{"formula": "Be₄CdS₅", "sg": "No. 119", "xc": "SevenNet-0 (machine-learned potential)", "stiffness matrix element C44 [GPa]": 28.65, "ν_VRH": 0.325, "longitudinal wave speed cL in a polycrystal [km s⁻¹]": 6.247, "transverse wave speed cT in a polycrystalline solid [km s⁻¹]": 3.178, "ΘD (elastic) [K]": 417.5}
{"formula": "ZnSnO₂", "sg": "No. 107", "xc": "PBE+D3(BJ)", "stiffness matrix element C44 [GPa]": 21.85}
{"formula": "rock-salt TiN", "sg": "Fm-3m", "xc": "DFT (PBEsol)", "stiffness matrix element C44 [GPa]": 171.7, "ν_VRH": 0.226, "longitudinal wave speed cL in a polycrystal [km s⁻¹]": 10.16, "transverse wave speed cT in a polycrystalline solid [km s⁻¹]": 6.040, "ΘD (elastic) [K]": 946.6, "measured": "C44 170 GPa (cubic), Poisson's ratio 0.23 (298 K), longitudinal speed of sound 9.4 km/s (Brillouin scattering), transverse speed of sound 5.72 km/s (Brillouin scattering), Debye temperature 636 K (B1, calorimetric, computed per mole of metal atoms only, low-temperature specific heat)"}
{"formula": "Li₂MgPb", "sg": "No. 194", "xc": "PW91", "stiffness matrix element C44 [GPa]": 13.54, "ν_VRH": 0.201, "longitudinal wave speed cL in a polycrystal [km s⁻¹]": 3.526, "transverse wave speed cT in a polycrystalline solid [km s⁻¹]": 2.157, "ΘD (elastic) [K]": 247.8}